Crystal; Symmetry; System; Theory; Remark; Result
monoclinic Al₅AsGaP₅; Cm, no. 8; -; DFT (PBEsol); without LO-TO splitting; maximum zone-center phonon frequency (no LO-TO splitting) 440 cm^-1
rhombohedral thallium scandium fluoride (TlScF₆); R3̄, no. 148; uniaxial [0001] strain of +2.4%; hybrid DFT (HSE06); -; calculated band-gap energy 6.06 eV
trigonal ordered Ga₀.₅Al₀.₅P₀.₂₅As₀.₇₅; P3m1, no. 156; -; LAK; -; calculated minimum direct energy gap 1.933 eV
rhombohedral ordered Ge₀.₁Sn₀.₉; R3m, no. 160; -; DFT (LDA); -; electronic DOS in a window of about ±0.2 eV centered on the Fermi energy 0.047 states/eV per atom
tetragonal O₄SbV; I4₁/amd, no. 141; -; mTASK; -; hole effective mass m_h* harmonically averaged over directions 0.437 m_e
monoclinic barium silver gold oxide (Ba₂AgAuO₄); C2/m, no. 12; [100], [001] shear strain component = +3.38%; hybrid DFT (HSE06); -; calculated band-gap energy 2.14 eV
orthorhombic hafnium zirconium nitride (HfZrN); Cmmm, no. 65; -; DFT (PBEsol); -; formation energy -1.36 eV/atom
trigonal chromium gallium oxide (CrGa₂O₄); P3̄m1, no. 164; -; r2SCAN+rVV10; -; magnetic moment per atom 0.50 μB per atom